DFT results

* molybdenum monophosphide (MoP) (P6̄m2, #187), +2.25% [112̄0]/[11̄00] shear strain: mBEEF electronic DOS in a window of about ±0.2 eV centered on the Fermi energy 0.379 states/eV per atom, average Fermi velocity 6.267 10⁵ m/s, polarization-averaged intraband plasma energy 5.447 eV, directionally averaged resistivity–mean free path product 11.50 10⁻¹⁶ Ω m²